Calculated properties

formula; symmetry; system; theory; result
Mn2CoNi; Pmmm; at 4 GPa; PBEsol; computed band gap 0.00 eV
SnSe2; -; sheet, on the lattice of SnS2; HSE03; ionisation energy 6.01 eV